According to r2SCAN+U, Nb2Pd3Ni3Li4O16 in C2/m has a density of 5.45 g/cm³ and an energy above competing phases of 35 meV/atom.

According to r2SCAN+U, HfCo2ZnO6 in P2_1 has a density of 7.50 g/cm³ and an energy above competing phases of 100 meV/atom.

At the DFT-r2SCAN level, Cs15BiP4O16Se4 in P1 shows a density of 4.29 g/cm³, an energy above competing phases of 55 meV/atom and a cohesive energy of 4.06 eV/atom.

According to r2SCAN+rVV10, La2S5 in P4_2/mnm has a density of 3.93 g/cm³ and a cohesive energy of 5.19 eV/atom.

According to DFT-r2SCAN, Zn2Sr2SiN4 in P-1 has a density of 4.47 g/cm³, an energy above competing phases of 134 meV/atom and a cohesive energy of 4.10 eV/atom.

According to DFT-r2SCAN, YCu3Ge2 in Cmcm has a density of 7.41 g/cm³, an energy above competing phases of 38 meV/atom, a cohesive energy of 4.35 eV/atom and a states at Fermi level of 0.29 per eV per atom.

According to r2SCAN+rVV10, Y2O2Te in P6_3/mmc has a density of 5.95 g/cm³ and a cohesive energy of 6.60 eV/atom.

At the DFT-r2SCAN level, CuPd5V2 in P4/mmm shows a density of 10.17 g/cm³, an energy above competing phases of 19 meV/atom, a cohesive energy of 4.47 eV/atom and a states at Fermi level of 0.57 per eV per atom.